Simulation summary

formula	space group	case	method	result
ordered Sr<sub>0.5</sub>Ca<sub>0.5</sub>RuO<sub>3</sub>	Amm2, no. 38	-	PBEsol	a 7.300 Å; lattice parameter b 3.175 Å; unit-cell edge length c 9.785 Å; volumetric mass density 6.237 g/cc; average nearest-neighbor distance 2.063 Å
Ta<sub>2</sub>Al<sub>3</sub>C<sub>4</sub>	P6<sub>3</sub>/mmc, no. 194	at the lattice parameters of Zr<sub>2</sub>Al<sub>3</sub>C<sub>4</sub>	LDA	density of electronic states g(E) within roughly 0.4 eV on either side of the Fermi level 0.147 states/eV per atom